Simulation summary

amorphous phase of InGaZnO4 (270 K/ps quench), O atom (bonded to 1 In, 1 Ga and 1 Zn; 3.12 Å from the defect) at an O vacancy holding one H (charge +1; as H on metal; the missing O was bonded to 2 In and 2 Zn; nearest metals Zn at 2.0 Å, Zn at 2.0 Å, In at 2.1 Å, Zn at 3.2 Å and Ga at 3.3 Å) by LAK on r²SCAN geometries (remark: such values missed their lab check; a learned potential made the glass; includes a lasting rearrangement of the glass) → quadrupole coupling C_Q of ¹⁷O 4.41 MHz
a-InGaZnO (In:Ga:Zn = 1:1:2), O atom (bonded to 1 In and 3 Zn; 3.62 Å from the defect) at an O vacancy (charge +2; the missing O was bonded to 2 In and 1 Ga; nearest metals In at 2.2 Å, Ga at 2.5 Å, In at 2.5 Å, Zn at 3.4 Å and In at 3.9 Å) by HSE06 on r²SCAN geometries (remark: such values missed their lab check; a learned potential made the glass; includes a lasting rearrangement of the glass) → quadrupole coupling C_Q of ¹⁷O 0.88 MHz
a-InGaZnO (In:Ga:Zn = 1:1:4), O atom (bonded to 1 In and 3 Zn at 1.92 to 2.19 Å) (the higher in coupling of 2 such), defect-free, quenched sample 3 by r²SCAN (remark: such values missed their lab check; a learned potential made the glass) → quadrupole coupling C_Q of ¹⁷O 3.58 MHz, field-gradient asymmetry η 0.45
a-In-Ga-O (cation ratio In:Ga = 2:1), O atom (bonded to 1 In and 2 Ga; to 2 In and 2 Ga without the defect; 2.98 Å from the defect) at interstitial H (charge -1; as H on metal; nearest metals Ga at 1.5 Å, Ga at 2.6 Å, Ga at 2.9 Å, In at 2.9 Å and In at 3.3 Å) by r²SCAN (remark: such values missed their lab check; a learned potential made the glass; usually not the lowest form at this charge; includes a lasting rearrangement of the glass) → quadrupole coupling C_Q of ¹⁷O -3.81 MHz, field-gradient asymmetry η 0.86
amorphous In-Ga-Zn oxide (In:Ga:Zn = 3:1:1), O atom (bonded to 2 In, 1 Ga and 1 Zn; 3.92 Å from the defect) at interstitial H (charge -1; as H on metal; nearest metals In at 1.9 Å, In at 1.9 Å, Ga at 2.7 Å, Zn at 3.0 Å and Zn at 3.0 Å) by HSE06 on r²SCAN geometries (remark: such values missed their lab check; a learned potential made the glass; usually not the lowest form at this charge; includes a lasting rearrangement of the glass) → quadrupole coupling C_Q of ¹⁷O 2.60 MHz
a-In-Zn-O (cation ratio In:Zn = 5:1), O atom (bonded to 3 In and 1 Zn; 3.51 Å from the defect) at interstitial H (charge +1; as a hydroxyl; nearest metals Zn at 2.6 Å, In at 2.7 Å, Zn at 2.8 Å, In at 2.9 Å and In at 3.2 Å) by r²SCAN (remark: such values missed their lab check; a learned potential made the glass) → quadrupole coupling C_Q of ¹⁷O -1.96 MHz, field-gradient asymmetry η 0.60
a-InGaZnO (In:Ga:Zn = 5:1:3), O atom (bonded to 4 In at 2.06 to 2.23 Å), defect-free, quenched sample 3 by r²SCAN (remark: such values missed their lab check; a learned potential made the glass) → quadrupole coupling C_Q of ¹⁷O 1.73 MHz, field-gradient asymmetry η 0.44
a-Ga-Zn-O (cation ratio Ga:Zn = 1:2), O atom (bonded to 1 Ga and 2 Zn; 2.75 Å from the defect) at an O vacancy (charge 0; the missing O was bonded to 2 Ga and 1 Zn; nearest metals Ga at 1.5 Å, Ga at 1.6 Å, Zn at 2.0 Å, Zn at 2.7 Å and Zn at 3.6 Å) by LAK on r²SCAN geometries (remark: such values missed their lab check; a learned potential made the glass) → quadrupole coupling C_Q of ¹⁷O 4.57 MHz
a-InGaZnO (In:Ga:Zn = 1:4:1), O atom (bonded to 2 In and 1 Ga; 3.68 Å from the defect) at interstitial H (charge +1; as a hydroxyl; nearest metals Ga at 2.4 Å, Ga at 2.6 Å, In at 2.6 Å, Ga at 2.8 Å and Ga at 2.9 Å) by HSE06 on r²SCAN geometries (remark: such values missed their lab check; a learned potential made the glass; includes a lasting rearrangement of the glass) → quadrupole coupling C_Q of ¹⁷O 5.17 MHz
a-InGaZnO (In:Ga:Zn = 2:1:1), O atom (bonded to 1 In, 1 Ga and 2 Zn at 1.83 to 2.56 Å), defect-free, quenched sample 4 by r²SCAN (remark: such values missed their lab check; a learned potential made the glass; the sign means little, as η is near 1) → quadrupole coupling C_Q of ¹⁷O -3.04 MHz, field-gradient asymmetry η 0.95
a-InGaZnO (In:Ga:Zn = 1:2:1), O atom (neighbours Zn at 1.90 Å (which has 5 O), Zn at 1.96 Å (4 O), In at 2.11 Å (6 O), In at 2.33 Å (5 O); 2.55 Å from the defect) at an O vacancy holding two H (charge 0; as two H on metals; the missing O was bonded to 1 In, 2 Ga and 1 Zn; nearest metals Zn at 1.9 Å, Ga at 2.0 Å, In at 2.2 Å, Ga at 3.0 Å and Ga at 3.2 Å) by LAK on r²SCAN geometries (remark: such values missed their lab check; a learned potential made the glass; includes a lasting rearrangement of the glass) → quadrupole coupling C_Q of ¹⁷O 1.79 MHz, field-gradient asymmetry η 0.73
a-In-Ga-O (cation ratio In:Ga = 1:5), O atom (bonded to 2 In and 1 Ga; 3.59 Å from the defect) at an O vacancy (charge 0; the missing O was bonded to 2 In and 2 Ga; nearest metals In at 2.0 Å, In at 2.0 Å, Ga at 2.1 Å, Ga at 2.5 Å and Ga at 3.1 Å) by LAK on r²SCAN geometries (remark: such values missed their lab check; a learned potential made the glass) → quadrupole coupling C_Q of ¹⁷O 5.29 MHz
a-In-Ga-O (cation ratio In:Ga = 1:2), O atom (bonded to 3 Ga; 2.41 Å from the defect) at an O vacancy holding one H (charge +1; as H on metal; the missing O was bonded to 4 Ga; nearest metals Ga at 1.8 Å, Ga at 2.0 Å, Ga at 2.2 Å, Ga at 2.2 Å and Ga at 3.3 Å) by r²SCAN (remark: such values missed their lab check; a learned potential made the glass) → quadrupole coupling C_Q of ¹⁷O 4.94 MHz, field-gradient asymmetry η 0.56
a-InGaZnO (In:Ga:Zn = 4:2:3), O atom (bonded to 1 In, 1 Ga and 1 Zn at 1.81 to 2.18 Å), defect-free, quenched sample 2 by LAK on r²SCAN geometries (remark: such values missed their lab check; a learned potential made the glass) → quadrupole coupling C_Q of ¹⁷O 3.70 MHz
amorphous In-Ga oxide (In:Ga = 3:1), O atom (bonded to 1 In and 2 Ga; 3.15 Å from the defect) at an O vacancy holding one H (charge -1; as H on metal; the missing O was bonded to 3 In and 1 Ga; nearest metals In at 2.0 Å, Ga at 2.1 Å, In at 2.5 Å, In at 3.3 Å and In at 3.6 Å) by LAK on r²SCAN geometries (remark: such values missed their lab check; a learned potential made the glass; it may ionize in a larger cell; metals trap two of the electrons, and in HSE06 such forms are almost never as stable as charge +1; includes a lasting rearrangement of the glass) → quadrupole coupling C_Q of ¹⁷O 6.15 MHz
a-In-Ga-O (cation ratio In:Ga = 1:1), O atom (bonded to 1 In and 2 Ga at 1.83 to 2.11 Å), defect-free, quenched sample 4 by r²SCAN with semicore states (remark: such values missed their lab check; a learned potential made the glass) → quadrupole coupling C_Q of ¹⁷O 2.88 MHz